Calculated properties

The Rh interstitial in wurtzite GaN (space group P6_3mc) (charge +1, spin 1, about C3v symmetry, nucleus: Ga with 4 N at 1.94 to 1.96 Å, 3.95 Å from the atom with the most spin, mean of 3 alike) was studied in HSE, where its e²qQ/h for ⁶⁹Ga equals 7.26 MHz, its asymmetry of the EFG tensor equals 0.30, its net spin within the atom's Voronoi cell equals 0.010 electrons, its PAW-sphere s spin population of the atom equals 0.002 electrons, its p-orbital spin population in the atom's PAW sphere equals 0.006 electrons and its integrated d spin density inside the atomic PAW sphere equals 0.001 electrons.

The complex formed by a Ga-site vacancy and Ga-site In in monoclinic Ga2O3 (charge -2, spin 1/2, on the Ga site with 4 O at a mean 1.84 Å and the Ga site with 6 O at a mean 2.00 Å, about Cs symmetry, nucleus: Ga with 6 O at 1.91 to 2.11 Å, 1.97 Å from the atom with the most spin, mean of 2 alike) was studied in HSE, where its e²qQ/h for ⁶⁹Ga equals 12.0 MHz, its asymmetry of the EFG tensor equals 0.38, its net spin within the atom's Voronoi cell equals -0.007 electrons, its PAW-sphere s spin population of the atom equals -0.005 electrons, its p-orbital spin population in the atom's PAW sphere equals -0.008 electrons and its integrated d spin density inside the atomic PAW sphere equals 0.001 electrons.